Within r²SCAN+D3(BJ), Ba2Cd2O2SeTe (P3m1) is found to have an E_f of -1.8 eV/atom. tetragonal CuAuSn (I4/mmm, no. 139) was studied in vdW-DF3-opt2, where its E_f equals -0.1 eV/atom. tetragonal AlGa₃P₂N₂ (I4/mmm, no. 139) was studied in PET-OMAD-S (machine-learned potential), where its E_f equals 0.1 eV/atom. trigonal Ti₆Ga₂O (P3̄m1, no. 164) was studied in LDA, where its E_f equals -1.0 eV/atom. BaRh2Sn2 (I4/mmm) was studied in r²SCAN, where its E_f equals -0.7 eV/atom. Within r²SCAN, monoclinic Cd₄Hg₂S₃Te₂Se (Cm, no. 8) is found to have an E_f of -0.5 eV/atom. Ba2GaTaO6 (P4/mmm) was studied in vdW-DF-cx (remark: doubtful: it includes the strain energy of another functional's geometry), where its E_f equals -3.0 eV/atom. hexagonal MgSc₂N (P6₃/mmc, no. 194) was studied in r²SCAN, where its E_f equals -1.1 eV/atom.